{"compound": "tetragonal Sc₅CSe₄", "space_group": "I4/m, tetragonal", "system": "iodine atom occupying a selenium lattice site (ISe), 1-in-12 replacement", "method": "HSE", "substitution energy [eV]": 2.7}
{"compound": "InAl2BP4", "space_group": "Amm2", "system": "Zn substitutional on B, 1 of 4 replaced", "method": "GGA-PBEsol", "substitution energy [eV]": -1.4}
{"compound": "monoclinic AlGa₃In₃As₇", "space_group": "Cm, monoclinic", "system": "iron atom occupying a gallium lattice site (FeGa) (site 2 of 3), 1-in-9 replacement", "method": "HSE", "remark": "doubtful: it includes the strain energy of another functional's geometry", "substitution energy [eV]": 1.3}
{"compound": "rhombohedral SnY₃C", "space_group": "R3̄m, rhombohedral", "system": "oxygen atom occupying a carbon lattice site (OC), 1-in-7 replacement", "method": "LDA", "remark": "doubtful: it includes the strain energy of another functional's geometry", "substitution energy [eV]": -5.1}
{"compound": "monoclinic Al₅InN₄P₂", "space_group": "Cm, monoclinic", "system": "iron atom occupying an aluminum lattice site (FeAl) (site 3 of 5), 1-in-15 replacement", "method": "LDA", "remark": "doubtful: it includes the strain energy of another functional's geometry", "substitution energy [eV]": 2.3}
{"compound": "rhombohedral PdCa₄O₆", "space_group": "R3̄c, rhombohedral", "system": "lanthanum atom occupying a calcium lattice site (LaCa) (6-fold site), 1-in-16 replacement", "method": "GGA-PBEsol", "substitution energy [eV]": 0.1}
{"compound": "orthorhombic Ba₂SiO₄", "space_group": "Pnma, orthorhombic", "system": "scandium atom occupying a barium lattice site (ScBa) (20-fold site), 1-in-8 replacement", "method": "r²SCAN", "substitution energy [eV]": 2.1}
{"compound": "TaVMoRu", "space_group": "P4mm", "system": "Ti substituting for Mo, 1 in 8", "method": "PET-OMat-S (machine-learned potential)", "substitution energy [eV]": 0.1}